{"compound": "CeO8PbV2", "space_group": "I-4, No. 82", "method": "r2SCAN+U", "mean atomic volume [Å³/atom]": 12.9}
{"compound": "SrTi2Bi2O", "space_group": "P4/mmm", "method": "r2SCAN+rVV10", "formation energy per atom [eV atom⁻¹]": -1.39}
{"compound": "Nd2ScSi2", "space_group": "P4/mbm, No. 127", "system": "(310) face", "method": "DFT-r2SCAN", "E_vac − E_F [eV]": 3.36}
{"compound": "β-O3Te", "method": "r2SCAN+rVV10", "G [GPa]": 117, "elastic modulus [GPa]": 265}
{"compound": "Cs2P2Sn", "space_group": "Ibam, No. 72", "system": "(110) face", "method": "r2SCAN+rVV10", "surface energy [J m⁻²]": 0.26}
{"compound": "Be2GeO7Y2", "space_group": "P-42_1m, No. 113", "method": "DFT-r2SCAN", "shallow-donor binding energy in the hydrogenic effective-mass approximation [meV]": 73.5, "effective donor Bohr radius a_D [Å]": 8.2, "static relative permittivity ε_r screening a point charge": 12.1}
{"compound": "As2Se2Te", "space_group": "P2_1/c, No. 14", "system": "elements: metals", "method": "DFT-r2SCAN", "minimum site-exchange energy of two unlike atoms [eV]": 1.08}
{"compound": "antifluorite Rb2Se", "method": "r2SCAN+rVV10", "elongation of the equilibrium morphology": 1, "ECS flatness": 1, "area-weighted mean surface energy from the Wulff construction [J m⁻²]": 0.21, "5 nm particle formation energy [eV atom⁻¹]": -1.182}
{"compound": "CuZr", "space_group": "Cm, No. 8", "method": "DFT-r2SCAN", "mean atomic volume [Å³/atom]": 17.4}
{"compound": "Fe3PdAs8", "space_group": "P2/m", "system": "(110) surface", "method": "RPBE", "DFT-RPBE adsorption energy E_ads of H [eV]": -0.11, "DFT-RPBE OH adsorption energy [eV]": 0.20, "ΔE(*H) − ΔE(*OH) (GGA-RPBE) [eV]": -0.31}
{"compound": "Cd24Hg7PbSe32", "space_group": "P-43m, No. 215", "method": "DFT-HSE06", "calculated energy band gap [eV]": 0.76}
{"compound": "In3Pt2Sc3", "space_group": "P-62m, No. 189", "method": "DFT-r2SCAN", "crystallographic density D_x [g cm⁻³]": 8.92, "formation energy with respect to competing phases [meV/atom]": -31, "cohesive energy of the solid [eV atom⁻¹]": 4.79, "DOS(E_F) [per eV per atom]": 0.56}